First-principles data

| formula | system | method | remark | C 1s XPS peak position on a binding-energy scale zeroed at the adsorbate-free surface's vacuum level and calibrated with one measured line [eV] |
|---|---|---|---|---|
| amorphous SiO2 with 4.1 Si-CH3 groups/nm² | surface C atom (bonded to 3 H, and to O of the adsorbate; 0.1 Å below the adsorbate-free surface's top heavy atom) beside reacted H2O2 (split into OH (on Si) and CH4O (with CH3 from the slab, with no bond to the surface)), coverage 0.69 per nm² | PBEsol ΔSCF on r²SCAN+rVV10 geometries | its lab check passed, but had no case like this; one small patch, and a learned potential made the glass; other products may be lower | 291.43 |